Simulation summary

HgSnAsBi in R3m, #160
functional: WC
calculated energy band gap: 0.00 eV

MoWTe4 in P-6m2, #187, at 4.5 GPa
functional: rev-vdW-DF2
lattice constant a: 3.481 Å
unit-cell edge length c: 13.46 Å
mass density: 9.287 g/cm^3
mean nearest-neighbour distance: 2.719 Å

W4Ti3 in Fmmm, #69
functional: DFT-PBE
heat of formation: 0.00 eV/atom

Al5Ti3 in Pmmm, #47, +2% uniaxial strain along [100]
functional: SevenNet-l3i5 (machine-learned potential)
strain energy Es: 1.539 meV atom⁻¹
axial stress under uniaxial loading (tensile positive): 1.576 GPa

AlInPSb in Pmm2, #25
functional: MACE-MPA-0 (machine-learned potential)
remark: without LO-TO splitting
top zone-centre optical mode: 360 cm-1

In3Ga2As5 in R3m, #160
functional: DFT-r2SCAN
atomic volume: 26.2 Å^3/atom

GaIn4BN6 in Cm, #8
functional: DFT-r2SCAN
atomic volume: 12.7 Å^3/atom

zirconium nickel stannide in P-62m, #189
functional: SevenNet-0 (machine-learned potential)
VRH shear modulus G: 24.53 GPa
Young's modulus (Voigt–Reuss–Hill average): 69.07 GPa
C11: 159.1 GPa
C12: 113.9 GPa
C13: 109.9 GPa
C33: 139.6 GPa
lab value: ZrNiSn (half-Heusler, F-43m): shear modulus 75.1 GPa (isotropic polycrystal, printed as c44, RUS), Young's modulus 241.1 GPa (polycrystal, hot-pressed, nanoindentation)

PbEuS2 in R-3m, #166, -3% biaxial strain in the (0001) plane
functional: DFT-PBE
net magnetization: 1.75 μB/atom

Li2Na2TeSe3 in P3m1, #156, at 0.5 GPa
functional: DFT-PBE
remark: doubtful: the gap is so narrow that the bands may be crossed or inverted
calculated minimum vertical band gap: 0.082 eV

Sn2CdMgO6 in R3, #146, at 5 GPa
functional: DFT (LDA)
hole effective mass mh* harmonically averaged over directions: 1.999 m₀

B1 indium(III) nitride, -1.6% uniaxial strain along [001]
functional: DFT-PBE
strain energy Es: 1.940 meV atom⁻¹
axial stress under uniaxial loading (tensile positive): -3.114 GPa